Formula, Symmetry, Method, Result
Rh3Zn, C2/m, r2SCAN, interband part of Im ε(ω) at a photon energy of 0.5 eV 144; interband part of Im ε(ω) at a photon energy of 0.75 eV 95; interband part of Im ε(ω) at a photon energy of 1 eV 68; interband part of Im ε(ω) at a photon energy of 1.25 eV 57; interband part of Im ε(ω) at a photon energy of 1.5 eV 45; interband part of Im ε(ω) at a photon energy of 2 eV 28
Ba6Au5, Immm, r2SCAN, interband part of Im ε(ω) at a photon energy of 0.5 eV 49; interband part of Im ε(ω) at a photon energy of 0.75 eV 28; interband part of Im ε(ω) at a photon energy of 1 eV 22; interband part of Im ε(ω) at a photon energy of 1.25 eV 12; interband part of Im ε(ω) at a photon energy of 1.5 eV 9.3; interband part of Im ε(ω) at a photon energy of 2 eV 5.3
TaFe2Ru, P4mm, r2SCAN, interband part of Im ε(ω) at a photon energy of 3 eV 21; interband part of Im ε(ω) at a photon energy of 5 eV 13
Hf2Mn3Ge, R-3m, r2SCAN, interband part of Im ε(ω) at a photon energy of 0.5 eV 53; interband part of Im ε(ω) at a photon energy of 0.75 eV 44; interband part of Im ε(ω) at a photon energy of 1 eV 38; interband part of Im ε(ω) at a photon energy of 1.25 eV 32; interband part of Im ε(ω) at a photon energy of 1.5 eV 27; interband part of Im ε(ω) at a photon energy of 2 eV 21
Zr8C3Sb2N3, P-3m1, r2SCAN, interband part of Im ε(ω) at a photon energy of 3 eV 9.7; interband part of Im ε(ω) at a photon energy of 5 eV 8.6
La2Al2Ge3, C2/m, r2SCAN, interband part of Im ε(ω) at a photon energy of 3 eV 19; interband part of Im ε(ω) at a photon energy of 5 eV 9.6
Ta3C2, P-3m1, r2SCAN, interband part of Im ε(ω) at a photon energy of 3 eV 15; interband part of Im ε(ω) at a photon energy of 5 eV 11
Ag3Pd3Se8, R-3m, r2SCAN, interband part of Im ε(ω) at a photon energy of 0.5 eV 33; interband part of Im ε(ω) at a photon energy of 0.75 eV 25; interband part of Im ε(ω) at a photon energy of 1 eV 23; interband part of Im ε(ω) at a photon energy of 1.25 eV 18; interband part of Im ε(ω) at a photon energy of 1.5 eV 18; interband part of Im ε(ω) at a photon energy of 2 eV 17
Hf3Fe2Zn3, P-62m, r2SCAN, interband part of Im ε(ω) at a photon energy of 3 eV 15; interband part of Im ε(ω) at a photon energy of 5 eV 7.1
Nb2W3Mo4, P-3m1, r2SCAN, interband part of Im ε(ω) at a photon energy of 3 eV 23; interband part of Im ε(ω) at a photon energy of 5 eV 24
LaCu2Zn3, P6/mmm, r2SCAN, interband part of Im ε(ω) at a photon energy of 3 eV 8.4; interband part of Im ε(ω) at a photon energy of 5 eV 8.3
Y3IrPtAgIn3, P-6, r2SCAN, interband part of Im ε(ω) at a photon energy of 0.5 eV 40; interband part of Im ε(ω) at a photon energy of 0.75 eV 27; interband part of Im ε(ω) at a photon energy of 1 eV 21; interband part of Im ε(ω) at a photon energy of 1.25 eV 26; interband part of Im ε(ω) at a photon energy of 1.5 eV 29; interband part of Im ε(ω) at a photon energy of 2 eV 20
GdB2, P6/mmm, r2SCAN, interband part of Im ε(ω) at a photon energy of 3 eV 9.8; interband part of Im ε(ω) at a photon energy of 5 eV 7.7
CaMgPd5P2, P4/mmm, r2SCAN, interband part of Im ε(ω) at a photon energy of 3 eV 8.5; interband part of Im ε(ω) at a photon energy of 5 eV 4.4
MgPt2In3, Pmc21, r2SCAN, interband part of Im ε(ω) at a photon energy of 0.5 eV 130; interband part of Im ε(ω) at a photon energy of 0.75 eV 76; interband part of Im ε(ω) at a photon energy of 1 eV 46; interband part of Im ε(ω) at a photon energy of 1.25 eV 34; interband part of Im ε(ω) at a photon energy of 1.5 eV 26; interband part of Im ε(ω) at a photon energy of 2 eV 20
Zr2Rh5Sn, Pbam, r2SCAN, interband part of Im ε(ω) at a photon energy of 0.5 eV 32; interband part of Im ε(ω) at a photon energy of 0.75 eV 22; interband part of Im ε(ω) at a photon energy of 1 eV 24; interband part of Im ε(ω) at a photon energy of 1.25 eV 27; interband part of Im ε(ω) at a photon energy of 1.5 eV 25; interband part of Im ε(ω) at a photon energy of 2 eV 32
ordered Ta0.5Nb0.5Si2, C2/m, r2SCAN, interband part of Im ε(ω) at a photon energy of 0.5 eV 7.0; interband part of Im ε(ω) at a photon energy of 0.75 eV 14; interband part of Im ε(ω) at a photon energy of 1 eV 17; interband part of Im ε(ω) at a photon energy of 1.25 eV 20; interband part of Im ε(ω) at a photon energy of 1.5 eV 19; interband part of Im ε(ω) at a photon energy of 2 eV 21
BaSrCa2Rh, P4/mmm, r2SCAN, interband part of Im ε(ω) at a photon energy of 3 eV 7.2; interband part of Im ε(ω) at a photon energy of 5 eV 1.6
Zr5S4, I4/m, r2SCAN, interband part of Im ε(ω) at a photon energy of 0.5 eV 54; interband part of Im ε(ω) at a photon energy of 0.75 eV 40; interband part of Im ε(ω) at a photon energy of 1 eV 27; interband part of Im ε(ω) at a photon energy of 1.25 eV 21; interband part of Im ε(ω) at a photon energy of 1.5 eV 22; interband part of Im ε(ω) at a photon energy of 2 eV 13
AgPdTe, F-43m, r2SCAN, interband part of Im ε(ω) at a photon energy of 3 eV 12; interband part of Im ε(ω) at a photon energy of 5 eV 6.5
Ba2AuGaN, P2_1/m, r²SCAN+rVV10, interband part of Im ε(ω) at a photon energy of 0.5 eV 40; interband part of Im ε(ω) at a photon energy of 0.75 eV 21; interband part of Im ε(ω) at a photon energy of 1 eV 14; interband part of Im ε(ω) at a photon energy of 1.25 eV 9.9; interband part of Im ε(ω) at a photon energy of 1.5 eV 6.5; interband part of Im ε(ω) at a photon energy of 2 eV 5.3
YRh6In5, Cmmm, r2SCAN, interband part of Im ε(ω) at a photon energy of 0.5 eV 41; interband part of Im ε(ω) at a photon energy of 0.75 eV 30; interband part of Im ε(ω) at a photon energy of 1 eV 27; interband part of Im ε(ω) at a photon energy of 1.25 eV 22; interband part of Im ε(ω) at a photon energy of 1.5 eV 20; interband part of Im ε(ω) at a photon energy of 2 eV 18
Sc2CrGa3, P63/mmc, r2SCAN, interband part of Im ε(ω) at a photon energy of 3 eV 13; interband part of Im ε(ω) at a photon energy of 5 eV 13
Sc2Pt2Ge3, Cmcm, r2SCAN, interband part of Im ε(ω) at a photon energy of 3 eV 18; interband part of Im ε(ω) at a photon energy of 5 eV 9.2
Y6GeTe2Se3, C2/m, r²SCAN+rVV10, interband part of Im ε(ω) at a photon energy of 0.5 eV 56; interband part of Im ε(ω) at a photon energy of 0.75 eV 28; interband part of Im ε(ω) at a photon energy of 1 eV 11; interband part of Im ε(ω) at a photon energy of 1.25 eV 5.7; interband part of Im ε(ω) at a photon energy of 1.5 eV 3.8; interband part of Im ε(ω) at a photon energy of 2 eV 4.7
Y6InAs2Te3, C2/m, r²SCAN+rVV10, interband part of Im ε(ω) at a photon energy of 3 eV 8.2; interband part of Im ε(ω) at a photon energy of 5 eV 9.0
Sr2AgAu3Sb4, P-4m2, r²SCAN+rVV10, interband part of Im ε(ω) at a photon energy of 0.5 eV 33; interband part of Im ε(ω) at a photon energy of 0.75 eV 26; interband part of Im ε(ω) at a photon energy of 1 eV 12; interband part of Im ε(ω) at a photon energy of 1.25 eV 9.1; interband part of Im ε(ω) at a photon energy of 1.5 eV 9.0; interband part of Im ε(ω) at a photon energy of 2 eV 16
Y2MnRu3, R-3m, r2SCAN, interband part of Im ε(ω) at a photon energy of 0.5 eV 72; interband part of Im ε(ω) at a photon energy of 0.75 eV 64; interband part of Im ε(ω) at a photon energy of 1 eV 55; interband part of Im ε(ω) at a photon energy of 1.25 eV 46; interband part of Im ε(ω) at a photon energy of 1.5 eV 42; interband part of Im ε(ω) at a photon energy of 2 eV 26
V3Ru3Rh2, Pmmm, r2SCAN, interband part of Im ε(ω) at a photon energy of 0.5 eV 111; interband part of Im ε(ω) at a photon energy of 0.75 eV 68; interband part of Im ε(ω) at a photon energy of 1 eV 53; interband part of Im ε(ω) at a photon energy of 1.25 eV 47; interband part of Im ε(ω) at a photon energy of 1.5 eV 42; interband part of Im ε(ω) at a photon energy of 2 eV 46
Pt3Au3Te8, R-3m, r²SCAN+rVV10, interband part of Im ε(ω) at a photon energy of 0.5 eV 48; interband part of Im ε(ω) at a photon energy of 0.75 eV 34; interband part of Im ε(ω) at a photon energy of 1 eV 27; interband part of Im ε(ω) at a photon energy of 1.25 eV 22; interband part of Im ε(ω) at a photon energy of 1.5 eV 18; interband part of Im ε(ω) at a photon energy of 2 eV 14
MgZr2Rh2, Immm, r2SCAN, interband part of Im ε(ω) at a photon energy of 0.5 eV 43; interband part of Im ε(ω) at a photon energy of 0.75 eV 28; interband part of Im ε(ω) at a photon energy of 1 eV 31; interband part of Im ε(ω) at a photon energy of 1.25 eV 30; interband part of Im ε(ω) at a photon energy of 1.5 eV 23; interband part of Im ε(ω) at a photon energy of 2 eV 17
La2Rh3Pt, R-3m, r2SCAN, interband part of Im ε(ω) at a photon energy of 3 eV 18; interband part of Im ε(ω) at a photon energy of 5 eV 8.6